According to DFT-PBEsol, Al3CoPt2 in P4/mmm has a mean density of states in a window of roughly ±0.2 eV centred on E_F of 0.511 states/eV per atom, a Voigt–Reuss–Hill shear modulus of 71.77 GPa, a Hill-averaged Young's modulus of 192.5 GPa, a C11 of 295.9 GPa, a C12 of 131.8 GPa and a C13 of 179.3 GPa.